First-principles data

* ZnGaGeCON [P3m1]: DFT-HSE06 mean atomic volume 11.7 Å³ per atom